Computed values

GGA-PBEsol predicts that a sheet of MoSSe (remark: doubtful) has an average electron effective mass of 0.52 m₀.
GGA-PBE predicts that HfO8Zr3 [Pmm2, orthorhombic] (sheared by +2.25% between the [100] and [010] axes) has an average electron effective mass of 0.84 m₀.
GGA-PBEsol predicts that Ge3O8Sn [R-3, rhombohedral] has an average electron effective mass of 0.16 m₀.
optB88-vdW predicts that NbO5Ta [P2/m, monoclinic] (biaxially strained by +1.2% in the (001) plane) has an average electron effective mass of 1.37 m₀.